Computed values

cubic HfPdPb (#216) / r2SCAN meta-GGA (remark: without LO-TO splitting) / top zone-centre optical mode 176 1/cm
rhombohedral RbCd<sub>4</sub>P<sub>2</sub>As (#166), +1.5% isotropic strain within the (0001) plane / PBEsol+D3(BJ) (remark: without LO-TO splitting) / top zone-centre optical mode 295 1/cm